* S substituting for Mo at the coincidence interface of tetragonal MoSi2(110) with Ru(0001), one solute atom per 1.24 nm², matched at 7:19 surface cells, rotated by 4.2°, Ru strained by 1.6% and 1.3%: DFT-r2SCAN (remark: not checked against measurements; an idealized interface, with no sites tried inside the Ru) ΔE_seg for the lowest-energy segregation site, bulk MoSi2 substitutional reference (negative = attractive) -3.38 eV